First-principles data

Formula  Space group  System  Functional  Remark  Calculated smallest direct gap [eV]
Ge2STe  Pm  +1% biaxial strain in the (001) plane  DFT (PBEsol)  doubtful: the gap is so narrow that the bands may be crossed or inverted  0.041
ScTeCl  -  two-dimensional structure, +3% biaxial strain in its plane  HSEsol  -  2.506